Simulation summary

[PBE+D3(BJ)] InAlO3 (space group No. 155) (remark: doubtful: it includes the strain energy of another functional's geometry): ΔHf = -2.38 eV atom⁻¹
[DFT-LDA] SnPtS2Te2 (space group No. 10), +1.5% (001) biaxial strain: density of states N(E) averaged over approximately EF ± 0.2 eV = 0.227 states/eV per atom
[DFT (PBE)] PbHg3Zn2S6 (space group No. 156): mean atomic volume = 25.8 Å3/atom
[DFT (PBEsol)] ScYAlN3 (space group No. 156) (remark: doubtful: the gap is so narrow that the bands may be inverted): average electron effective mass = 0.27 mₑ
[rigid-ion Morse (force field)] BaTiO3 (space group Amm2), +3% uniaxial strain along [010] (remark: doubtful): ΔE vs. the undeformed cell = 7.771 meV/atom, uniaxial tensile stress (negative in compression) = 6.315 GPa
[rVV10] Sn4Ge4Se7Te (space group Pm), +1% uniaxial strain along [100]: ΔE vs. the undeformed cell = 0.175 meV/atom, uniaxial tensile stress (negative in compression) = 0.193 GPa
[r2SCAN+SOC] Sr3AsBi (space group No. 221), P = 4.5 GPa (remark: doubtful: the gap is so narrow that the bands may be crossed or inverted): calculated lowest direct bandgap = 0.063 eV
[r2SCAN meta-GGA] AlBNSb (space group No. 156): mean atomic volume = 14.5 Å3/atom
[DFT (PBE)] Tl2BiSbTe4 (space group No. 12) (remark: doubtful: the gap is so narrow that the bands may be inverted): average electron effective mass = 0.10 mₑ
[r2SCAN+rVV10] SnGe2C (space group No. 156): mean atomic volume = 18.3 Å3/atom
[PET-MAD-S 1.6 (machine-learned potential)] Mg2SSe (space group Pmn21) (remark: without LO-TO splitting): highest optical phonon frequency at Γ = 348 cm⁻¹
[DFT (PBEsol)] MgPbO2 (space group No. 129), under uniaxial strain of +1.6% in the [001] direction, other dimensions fixed: ΔE vs. the undeformed cell = 0.060 meV/atom, uniaxial tensile stress (negative in compression) = 0.344 GPa
[DFT (PBEsol)] MnRu3Pt2Pd2 (space group No. 47), lattice fixed to that of MnFe3Pt2Pd2: magnetization M = 0.15 μB/atom
[MACE-MPA-0 (machine-learned potential)] Fe4Co3Ni (space group P4/mmm): G_Hill = 87.71 GPa, VRH-averaged elastic modulus E = 229.1 GPa, elastic constant C11 = 351.8 GPa, elastic constant C12 = 72.09 GPa, elastic constant C13 = 167.1 GPa, elastic constant C33 = 252.9 GPa
[DFT (PBEsol)] ordered GaP0.5As0.5 (space group No. 156), sheared by +1.5% between the [11-20] and [1-100] axes: harmonic average of the effective mass of holes over crystal directions = 0.166 mₑ, ΔE vs. the undeformed cell = 0.727 meV/atom, shear component of the stress tensor = 0.726 GPa
[r2SCAN0] Sc2LuAlO6 (space group No. 187): calculated bandgap = 6.36 eV
[DFT (PBEsol)] CoNiSi4 (space group No. 123), under uniaxial strain of -2% in the [001] direction: density of states N(E) averaged over approximately EF ± 0.2 eV = 0.184 states/eV per atom
[r2SCAN+D3(BJ)] beta-Sn3N4 (space group No. 176), +3% (0001) biaxial strain: min. optical phonon freq. at Γ (imag. as negative) = 61.14 cm⁻¹
[DFT (PBE)] PbZn2PAs (space group No. 99): mean atomic volume = 24.2 Å3/atom
[DFT-LDA] Ni2AuIn3 (space group No. 65): density of states N(E) averaged over approximately EF ± 0.2 eV = 0.480 states/eV per atom
[DFT (PBEsol)] Ni3Sn2Sb2 (space group No. 12): minimum distance from Sb to its nearest neighbors = 2.604 angstrom, maximum first-shell bond length around antimony = 2.707 angstrom
[DFT-LDA] Hf2Ta3NbC6 (space group Pm) (remark: doubtful: it includes the strain energy of another functional's geometry): ΔHf = -0.79 eV atom⁻¹
[HSE06@PBE] Li3PS4 (space group I-42m), +1.5% biaxial strain in the (110) plane: calculated bandgap = 3.85 eV
[DFT (PBEsol)] K3SbCl6 (space group Fm-3m): mean atomic volume = 33.8 Å3/atom